Ba3ScHfZrO8F in No. 38
functional: HSE06 hybrid DFT
calculated band gap: 4.87 eV

Li3Ba5Ag2Te5F5 in No. 13
functional: HSE06 hybrid DFT
calculated band gap: 3.21 eV